Calculated properties

| formula | space group | system | theory | density of states within about 0.4 eV of the Fermi level [states/eV per atom] |
|---|---|---|---|---|
| Ti5C3P2 | R-3m | oxygen-on-carbon substitution (O_C) (site 1 of 2), substituted fraction x = 1/12 | DFT-PBEsol | 0.421 |